Calculated properties

compound; symmetry; case; method; result
BaHfSb2O8; C2/m, no. 12; +1.5% biaxial strain in the (001) plane, other dimensions held; PBEsol; "strain energy 2.339 meV/atom; mean in-plane stress σ_∥ (positive = tensile) 1.779 GPa"
ScInAl2N4; P4/mmm, no. 123; -; SCAN+rVV10; electron effective mass m* 0.34 m0
NaFeO3; R-3, no. 148; -; HSE12; magnetic moment 0.00 μB/atom
Pd6SiSb; P4/mmm, no. 123; -; PBEsol; average volume per atom 14.9 Å³ per atom